Computed values

When SnGeSi4 in P3m1 is calculated with HSE06 hybrid DFT, the computed Eg^dir is 0.943 eV.

When Zn3Cd4S6Se in R3m ((0001)-plane biaxial strain: +1%) is calculated with DFT (PBEsol), the strain-induced change in total energy is 1.505 meV per atom and the average in-plane stress (tensile positive) is 1.054 GPa.

We ran HSE06 hybrid DFT on Al2Ag2Mg in C2/m (at a pressure of 4.5 GPa) (remark: without LO-TO splitting) and found that its top zone-centre optical mode is 349 cm-1.

We ran DFT (PBEsol) on Ti2CuAl3 in R-3m (+1.5% biaxial strain in the (11-20) plane) and found that its magnetic moment is 0.07 μB per atom.